| Compound | Space group | Method | Remark | Energy of mixing ΔE_mix (reference states: MgAg and LiAg, both in space group Pm-3m) [meV per atom] |
|---|---|---|---|---|
| trigonal Ag3 Li2 Mg1 | P-3m1 | PBEsol | doubtful: it includes the strain energy of another functional's geometry | 1.848 |
| LiMg3Ag4 | Im-3m | PBE | doubtful | -3.190 |